tetragonal IrCo2Y5 (I4/mcm) was studied in DFT (r2SCAN), where its PDOS(EF) of yttrium 4d orbitals per eV per atom of Y equals 0.71, its PDOS(EF) of cobalt 3d orbitals per eV per atom of Co equals 0.60 and its PDOS(EF) of iridium 5d orbitals per eV per atom of Ir equals 0.17. Within DFT (r2SCAN), ScMgRh4Al2 (P4/mmm) is found to have a PDOS(EF) of scandium 3d orbitals per eV per atom of Sc of 0.17, a PDOS(EF) of rhodium 4d orbitals per eV per atom of Rh of 0.23 and a PDOS(EF) of aluminum 3p orbitals per eV per atom of Al of 0.16. orthorhombic ZnMo5Ta6 (Immm) was studied in DFT (r2SCAN), where its PDOS(EF) of tantalum 5d orbitals per eV per atom of Ta equals 0.55, its PDOS(EF) of molybdenum 4d orbitals per eV per atom of Mo equals 0.57 and its PDOS(EF) of zinc 3d orbitals per eV per atom of Zn equals 0.036. Within DFT (r2SCAN), tetragonal RuCoBaGe2 (I-4m2) is found to have a PDOS(EF) of barium 5d orbitals per eV per atom of Ba of 0.28, a PDOS(EF) of cobalt 3d orbitals per eV per atom of Co of 0.79, a PDOS(EF) of ruthenium 4d orbitals per eV per atom of Ru of 0.61, a PDOS(EF) of germanium 4s orbitals per eV per atom of Ge of 0.038 and a PDOS(EF) of germanium 4p orbitals per eV per atom of Ge of 0.20. VMo2Cr (Fm-3m) was studied in DFT (r2SCAN), where its PDOS(EF) of vanadium 3d orbitals per eV per atom of V equals 0.48, its PDOS(EF) of molybdenum 4d orbitals per eV per atom of Mo equals 0.34 and its PDOS(EF) of chromium 3d orbitals per eV per atom of Cr equals 0.68. tetragonal CuMnZr6 (I4/mmm) was studied in DFT (r2SCAN), where its PDOS(EF) of zirconium 4d orbitals per eV per atom of Zr equals 0.77, its PDOS(EF) of manganese 3d orbitals per eV per atom of Mn equals 0.67 and its PDOS(EF) of copper 3d orbitals per eV per atom of Cu equals 0.11. Within DFT (r2SCAN), Zr2FeRh (P4/mmm) is found to have a PDOS(EF) of zirconium 4d orbitals per eV per atom of Zr of 0.52, a PDOS(EF) of iron 3d orbitals per eV per atom of Fe of 0.40 and a PDOS(EF) of rhodium 4d orbitals per eV per atom of Rh of 0.44. SrYPd4In2 (P-6m2) was studied in DFT (r2SCAN), where its PDOS(EF) of strontium 4d orbitals per eV per atom of Sr equals 0.45, its PDOS(EF) of yttrium 4d orbitals per eV per atom of Y equals 0.71, its PDOS(EF) of palladium 4d orbitals per eV per atom of Pd equals 0.19, its PDOS(EF) of indium 5s orbitals per eV per atom of In equals 0.054 and its PDOS(EF) of indium 5p orbitals per eV per atom of In equals 0.74.